Within DFT (r2SCAN), an added sulfur atom in amorphous MoN (in one cell, at the highest saddle of the easiest endless path, with nearby atoms N 1.91, Mo 2.31, Mo 2.33, Mo 2.33, Mo 2.61, Mo 2.90 Å away) (remark: a learned potential made the glass) is found to have an imaginary vibrational frequency of S in the fixed host (lowest of three modes) of 186 cm⁻¹, a vibrational frequency of S in the fixed host (middle of three modes) of 349 cm⁻¹ and a vibrational frequency of S in the fixed host (highest of three modes) of 480 cm⁻¹.